At the DFT-PBEsol level, Sc<sub>2</sub>CN(110) (P4/mmm, No. 123) (t<sub>film</sub> = 6.9 Å) (remark: doubtful: it includes the strain energy of another functional's geometry) shows a γ<sub>surf</sub> of 1.40 J/m².

According to DFT-r2SCAN, the C<sub>N</sub><sup>0</sup> defect in TaNbCN (P3m1, No. 156) (36-atom simulation cell) has an average DOS within approximately ±0.4 eV of the Fermi level of 0.525 states/eV per atom.